We ran rev-vdW-DF2 on Cd_Cu in Pt7Cu (Fm-3m, No. 225) (1 in 4) and found that its density of states within about 0.4 eV of the Fermi energy is 1.120 states/eV per atom.